Calculated properties

When ruthenium diffusion by exchange with a vacancy in copper [Fm-3m] (Cu-site substitutional–vacancy pair, vacancy also on the Cu site) is calculated with optB86b-vdW on r2SCAN geometries (remark: not checked against measurements), the E_m (3D) is 1.19 eV, the highest transition-state energy among the impurity hops, referenced to the ground-state impurity–vacancy complex is 1.19 eV and the solute–vacancy binding energy (positive = attractive) is 0.01 eV.
We ran RPBE on the Va_Hf defect in Al3Hf [I4/mmm] (Strukturbericht D0_22) (remark: the same calculation in r2SCAN missed its lab check on diffusion in compounds) and found that its basal-plane migration energy is 2.65 eV and its activation energy for diffusion in the basal plane (formation + migration), stoichiometric crystal at 300 °C is 4.47 eV.
When zinc diffusion by exchange with a vacancy in copper dialuminide [I4/mcm] (Al-site substitutional–vacancy pair, vacancy also on the Al site) is calculated with PBEsol on r2SCAN geometries (remark: not checked against measurements; activation energies built on it missed their lab check), the migration energy in the (110) plane is 0.67 eV, the upper bound on the barrier to 3D long-range migration, E_m is 0.90 eV and the highest transition-state energy among the impurity hops, referenced to the ground-state impurity–vacancy complex is 0.49 eV.
We ran PBEsol on r2SCAN geometries on nickel diffusion by exchange with a vacancy in tantalum mononitride [P-6m2] (Ta-site substitutional–vacancy pair, vacancy also on the Ta site) (remark: not checked against measurements; a lower path may be missing; activation energies built on it missed their lab check) and found that its migration energy in the (001) plane is 2.97 eV, its upper bound on the barrier to 3D long-range migration, E_m is 3.97 eV and its highest transition-state energy among the impurity hops, referenced to the ground-state impurity–vacancy complex is 1.48 eV.
We ran DFT (PBEsol) on Al_Zr-V_Zr pair in Zr3Al [Pm-3m] (remark: the same calculation in r2SCAN missed its lab check on diffusion in compounds) and found that its migration barrier is 1.02 eV and its sum of defect formation energy and migration barrier, stoichiometric crystal at 300 °C is 3.96 eV.
When atomic Ta adsorbed on the Si/Ta-terminated (101) facet of Ta2Si (structure type CuAl2) (bulk-terminated, minimum-surface-energy termination) is calculated with DFT (PBEsol) (remark: the same calculation in r2SCAN missed its lab check on pure metals' adatoms; its lowest form is Ta on Si's site plus Si adatom; this ideal face wouldn't be stable in equilibrium), the E_m (∥ [-1-11]) is 1.46 eV, the activation energy Q for [-1-11] diffusion, formation plus migration, at exact stoichiometry and 300 °C is 1.72 eV and the hopping barrier along [-1-11] measured from the deepest metastable state on the hop path is 1.27 eV.
We ran DFT (r2SCAN) on migration of the N_O–Va_O pair in rhombohedral lanthanum aluminum oxide (path: the lowest for long-range travel, charge +1) (remark: an unconfirmed saddle; not checked against measurements) and found that its migration barrier is 1.26 eV.
When migration of the In_Ru–Va_Ru pair in ruthenium metal (path: the lowest for long-range travel) is calculated with DFT (r2SCAN), the migration barrier is 2.58 eV.